Crystal & Space group & System & Functional & Remark & Result \\
\hline
AuAg7InPb & Pm & - & vdW-DF-C09 & - & cell volume per atom 19 A^3/atom \\
TiRuIr$_{2}$O$_{8}$ & Pmmm, No. 47 & - & MACE-MPA-0 (machine-learned potential) & - & lowest Γ-point phonon frequency excluding acoustic modes (imaginary reported as negative) -203.6 cm⁻¹ \\
CsBa$_{2}$PI$_{2}$ & P$\bar{6}$m2, No. 187 & - & SevenNet-l3i5 (machine-learned potential) & - & lowest Γ-point phonon frequency excluding acoustic modes (imaginary reported as negative) 21.67 cm⁻¹ \\
Zn$_{2}$ScAl$_{3}$O$_{8}$ & Cm, No. 8 & - & SevenNet-l3i5 (machine-learned potential) & - & bulk elastic modulus 181 GPa \\
YGaN$_{2}$ & R$\bar{3}$m, No. 166 & - & MACE-MPA-0 (machine-learned potential) & without LO-TO splitting & top zone-centre optical mode 541 cm⁻¹ \\
ZrSiC2 & R3m & -0.8% uniaxial strain along [0001] & HSE06@PBE & - & computed energy gap 1.8 eV \\
Co15Al4 & P4/mmm & - & DFT (PBEsol) & - & magnetization M 1.1 μB/atom \\
Mn$_{4}$Hg$_{3}$Pd & Im$\bar{3}$m, No. 229 & - & r2SCAN meta-GGA & doubtful: it includes the strain energy of another functional's geometry & E$_{f}$ 0.0 eV per atom \\